Calculated properties

Formula  Space group  System  Theory  Remark  Result
HfO2  No. 29  (Va_O + F_O) complex, lowest-energy configuration for each charge state  DFT-HSE06  not checked against measurements  lowest principal value of the elastic dipole tensor for q = -1, E_F = E_VBM (positive = expansive) -3.6 eV; middle of the three eigenvalues of the elastic dipole P, charge state q = -1, Fermi level pinned at the VBM, P > 0 for expansion 3.1 eV; maximum eigenvalue of the elastic dipole tensor P_ij for q = -1 and E_F = E_VBM (positive = expansive) 5.5 eV
4H-SiC  -  B_i center, at the global minimum of its migration energy profile  DFT-PBEsol  a rival form or path lies close; not checked against measurements  lowest principal value of the elastic dipole tensor for q = +3, E_F = E_VBM (positive = expansive) -6.7 eV; middle of the three eigenvalues of the elastic dipole P, charge state q = +3, Fermi level pinned at the VBM, P > 0 for expansion 7.7 eV; maximum eigenvalue of the elastic dipole tensor P_ij for q = +3 and E_F = E_VBM (positive = expansive) 7.7 eV